Calculations on the reaction SiH4(g) + Cl* → H* + SiH3Cl(g) (exchange with a surface group; the two bonds swap partners) at a surface Si atom on Cl-covered Si(001)-2×1, strained by +3.0% in its plane (2.51 nm² cell) with r2SCAN+rVV10 yield a ZPE shift of the forward reaction barrier, from the adsorbed state of 0.01 eV, a zero-point energy correction to the transition-state energy relative to the separated reactants of 0.03 eV, a ZPE correction to the adsorption energy of the unreacted adsorbed state of 0.02 eV and a change in the reaction energy on including ZPE, for separated reactants going to separated products of 0.03 eV.
With CCSD(T)//ωB97X-D3(BJ), we obtain for the gas-phase dissociative electron attachment e⁻ + PH2(OiPr) → PH2⁻ + OiPr (remark: not checked against measurements) a thermochemical threshold at 0 K of 2.22 eV.
Calculations on the aqueous equilibrium [Ni(C2O4)(H2O)4] + C2O4²⁻ ⇌ [Ni(C2O4)2(H2O)2]²⁻ + 2 H2O (ligand, in any protonation state: oxalate) with ωB97M-V/SMD//B3LYP-D4 with 12 explicit outer waters (remark: this method missed its lab check; the method's mean absolute error on like measurements is 1.8 log units) yield a base-10 logarithm of the binding constant K at 25 °C of 4.0 and a standard molar Gibbs energy of reaction at 25 °C of -23.1 kJ/mol.
With RPBE//rev-vdW-DF2, we obtain for the SiHN(CH3)2* → SiN(CH3)2* + H* step on the Ni-terminated δ-Ni2Si(100) slab (axes b < a < c) (remark: not checked against measurements) a reaction energy relative to isolated adsorbed species, without coadsorbate interactions of 0.18 eV.
Calculations on a complex of a Mg dopant on a Ga site and a C dopant on an O site (MgGa–CO) in β-Ga2O3 (C2/m) (charge +2, at a 6-fold site of Ga and a 3-fold site of O, C1 symmetry, local vibrational mode: the highest of 2, mainly a stretch of O-C) with RPBE at r2SCAN's lattice (remark: its lab check passed, but had no case like this) yield a ν_harm of 1074 1/cm.
Calculations on the second transition state in the aqueous cleavage of the Si-N bond of Si(NH2)2F-NHSiH3 (a cluster model of silicon nitride) by F⁻ (2 further explicit waters, etchant at 1 mol/L, associative path; at this point: 2 H transfers) with ωB97M-V/SMD//B3LYP-D4 yield a Wiberg index of the scissile Si–N bond to the leaving group of 0.72, an intrinsic atomic orbital (IAO) charge on the Si center of 1.79 e and an IAO atomic charge on the departing N atom of -1.19 e.
With RPBE//rev-vdW-DF2, we obtain for the fragmentation of adsorbed Al(N(CH3)2)3 into surface-bound Al(N(CH3)2)2 and N(CH3)2 species on the (110) face of CoAl terminated by aluminum and cobalt (remark: the program warned about an electronic state; the barrier may be far too high, as the path may not begin at the reactant's lowest pose) an activation energy from the adsorbed reactant of 0.65 eV and a saddle-point energy with respect to the gaseous reactant of -0.03 eV.
With HSE06 on r2SCAN geometries, we obtain for an O atom (bonded to 1 In and 2 Ga; 2.80 Å from the defect) at an O vacancy holding one H (charge +1; as H on metal; the missing O was bonded to 2 In and 1 Ga; nearest metals Ga at 1.8 Å, In at 2.3 Å, In at 2.7 Å, Zn at 3.2 Å and In at 3.5 Å) in low-density a-InGaZnO4 (ρ = 4.75 g/cm³) (remark: such values missed their lab check; a learned potential made the glass) a C_Q (e²qQ/h) of ¹⁷O of 5.74 MHz.
Calculations on tetragonal (P42/nmc) HfO2 with Eu on 12.5% of the cation sites and compensating vacancies on 3.12% of the O sites (stress-free, one quasi-random Hf28Eu4O62 cell) with DFT (PBEsol) (remark: the same calculation in r2SCAN+rVV10 missed its lab check; the tetragonal cell is distorted, and is tetragonal only on average) yield a tr(ε^S)/3 (static, relative) of 31.4, a lowest eigenvalue of the clamped static dielectric tensor of 28.3, a median principal value of the static relative permittivity tensor, constant strain of 30.1 and a maximum principal static dielectric constant, strain-clamped of 36.0.
Calculations on the gas-phase dissociative electron attachment e⁻ + GeMe3(OtBu) → GeMe3⁻ + OtBu with r2SCAN-D4//ωB97X-D3(BJ) (remark: not checked against measurements) yield a thermochemical threshold at 0 K of 2.64 eV.
Calculations on the decomposition of surface-bound C2H6 to 2 surface-bound CH3 fragments on aluminum/rhodium-terminated RhAl(110) with harmonic transition-state theory on optB88-vdW//rev-vdW-DF2 (remark: the same calculation in rev-vdW-DF2 missed its lab check on barriers) yield a log10(kf/s⁻¹) at 200 °C of -13.9, a log10(kf/s⁻¹) at 300 °C of -9.5, a log10(kf/s⁻¹) at 400 °C of -6.4, a 300 °C reverse rate constant per site at unit coverages, log10(k/s⁻¹) of -2.7 and a log10 of the reactive sticking probability at 300 °C of -21.2.
With PBE0-D3(BJ), we obtain for gaseous Mg(vinyl)2 a magnitude of the dipole moment of 0.21 D, a HOMO eigenvalue of -6.78 eV, a calculated HOMO-LUMO energy gap of 6.12 eV, a zero-point vibrational energy of 214.3 kJ/mol, a standard molar entropy at 298 K of 361 J/(mol K) and a calculated harmonic wavenumber of the strongest IR absorption band of 638 1/cm.